Computed values

evGW0@r2SCAN run on rhombohedral Ba₃In₄O₉ [R-3, #148] finished: calculated band gap = 3.12 eV
HSE06 hybrid DFT run on B1 BaO finished: calculated band gap = 3.34 eV; vs measured: band gap = 4.2 eV (single crystal)